[DFT-r2SCAN] initially bare MgO(100), with O replaced by 2 F at 2.8 per nm², recoil ejection of MgF from the surface, kick along the outward normal to the group MgF as a whole with ligands that it shared with its neighbours, which has 3 Mg-F and 1 F-Mg bonds to the surface and whose Mg is outermost, 1.41 nm² cell at 0 K: average net atomic charge (Bader) per Mg atom bonded to it before the recoil is applied = 1.70 e